Calculated properties

Within rVV10, Cl substituting for Se (site 2 of 4) in TaWSe2Te2 (P3m1) (1 in 12) is found to have a substitution energy of -0.86 eV.

Within N12, substitutional niobium on the zirconium site in Ba2ZrTiO6 (Fm-3m) (1 in 4) (remark: doubtful: it includes the strain energy of another functional's geometry) is found to have a substitution energy of 1.99 eV.

Al substituting for Pt (next to 6 Pt and 6 Rh) in Rh5Pt7 (C2/m) (1 in 21) was studied in DFT-HSE06, where its substitution energy equals -3.42 eV.

N substituting for O in Ba2MgUO6 (Fm-3m) (1 in 18) was studied in DFT-HSE06 (remark: doubtful: it includes the strain energy of another functional's geometry), where its substitution energy equals 5.66 eV.

Within r²SCAN+rVV10, Bi substituting for Co (site 1 of 2) in LiCoSO4F (P-1) (1 in 4) is found to have a substitution energy of 1.89 eV.

Within PET-OMat-S (machine-learned potential), substitutional chlorine on the tellurium site (site 5 of 6) in Cd3Zn5Te8 (Pmm2) (1 in 16) is found to have a substitution energy of -0.36 eV.

Substitutional palladium on the copper site in Mg3Y3Cu2Zn (P31m) (1 in 6) was studied in DFT-PBEsol, where its substitution energy equals -1.44 eV.

Within SevenNet-l3i5 (machine-learned potential), substitutional nickel on the germanium site in A15 niobium-germanium (1 in 8) is found to have a substitution energy of 0.64 eV.

Within DFT-r2SCAN, substitutional tungsten on the magnesium site in ilmenite-type magnesium metasilicate (1 in 14) (remark: doubtful: the run may have ended in a false, metastable or unconverged electronic or spin state) is found to have a substitution energy of 8.56 eV.

Within MS-B86bl, substitutional lanthanum on the hafnium site (site 1 of 2) in Hf3SnS8 (P2/m) (1 in 6) (remark: doubtful: it includes the strain energy of another functional's geometry) is found to have a substitution energy of 1.15 eV.

Substitutional antimony on the tellurium site (next to 2 Cd and 2 Mg) in Mg3CdTe4 (P-4m2) (1 in 16) was studied in DFT-r2SCAN (remark: doubtful), where its substitution energy equals 2.16 eV.

Substitutional zinc on the aluminum site (next to 1 Ni and 7 Ru) in Ru6NiAl7 (R-3) (1 in 14) was studied in optB88-vdW (remark: doubtful: it includes the strain energy of another functional's geometry), where its substitution energy equals 1.62 eV.

Re substituting for Mn in YMnCo4 (F-43m) (1 in 4) was studied in DFT-r2SCAN, where its substitution energy equals 1.61 eV.

Be substituting for Ge in beta-MoGe2 (I4/mmm) (1 in 18) was studied in DFT-r2SCAN, where its substitution energy equals 0.37 eV.

Within optB88-vdW, Ga substituting for Sn in Rh3BSn (I4/mcm) (1 in 6) (remark: doubtful: it includes the strain energy of another functional's geometry) is found to have a substitution energy of -0.79 eV.

Substitutional barium on the francium site in Fr2Pd3Te4 (Fmmm) (1 in 8) was studied in DFT-r2SCAN, where its substitution energy equals -0.35 eV.